Computed values

[r2SCAN] EuFe2P2 in #139, V_Fe[0], relative to the pure elements, supercell of 25 atoms (remark: doubtful: it includes the strain energy of another functional's geometry): energy of formation = 0.82 eV